Calculated properties

Q: What does PBEsol give for layered LiNiO2 in R-3m (remark: doubtful)?
A: The mean Fermi velocity ⟨v_F⟩ is 1.832 10⁵ m/s.

Q: What does PBEsol give for RuWO5 in P4/nmm, #129?
A: The formation energy is -1.44 eV atom⁻¹.

Q: What does PBE+SOC give for Mo in Im-3m?
A: The theoretical band-gap energy is 0.00 eV.
In the lab, it shows a band gap of 0 eV (a metal, no gap).

Task: estimate the PET-OMat-S (machine-learned potential) result for Ga2InNSb2 in P3m1.
Answer: volume 25.5 Å3/atom